{"formula": "Sb on Ta's site in amorphous Ru37Ta37N26", "case": "mean over sites", "xc": "PBEsol on r2SCAN geometries", "remark": "not checked against measurements; a learned potential made the glass; some hops end in hardly any well; only 2 sites gave a value; sites were chosen for an easy hop of the host's atom", "barrier to hop into a neighbouring Ta vacancy [eV]": 0.80}